DFT results

At the r2SCAN shifted to the HSE06 gap with spin–orbit coupling level, tetragonal Ca3BiP (calcium bismuth phosphide) (P4/mbm) shows a refractive index at long wavelengths of 3.22, an electronic permittivity of 10.4, a refractive index at 589 nm of 4.02, a birefringence at long wavelengths of 0.087, a birefringence at 589 nm of 0.152 and an onset of direct absorption at 1 per μm of 0.92 eV.
According to r2SCAN+U+rVV10 shifted to the HSE06 gap, FeNF2 (C2/m) has a refractive index at long wavelengths of 1.44, an electronic permittivity of 2.07, a refractive index at 589 nm of 1.45, a birefringence at long wavelengths of 0.110, a birefringence at 589 nm of 0.114 and a Abbe number of 61.
At the r2SCAN+rVV10 shifted to the HSE06 gap level, rhombohedral Tl3PaU3S8 (thallium protactinium uranium sulfide) (R-3m) shows a refractive index at long wavelengths of 3.29, an electronic permittivity of 10.8, a refractive index at 589 nm of 2.05, a birefringence at long wavelengths of 0.924, a birefringence at 589 nm of 0.867 and an onset of direct absorption at 1 per μm of 0.83 eV.
At the r2SCAN+U+rVV10 shifted to the HSE06 gap level, triclinic K2InTiI6 (potassium indium titanium iodide) (P1) shows a refractive index at long wavelengths of 2.18, an electronic permittivity of 4.76, a refractive index at 589 nm of 2.13, a birefringence at long wavelengths of 0.092, a birefringence at 589 nm of 0.372 and an onset of direct absorption at 1 per μm of 1.82 eV.